Simulation summary

RhRu₄Ti₅(110) slab (P4/mmm), 6.5 Å thick layer by optB88-vdW -> DOS near EF (about ±0.2 eV) 0.776 states/eV per atom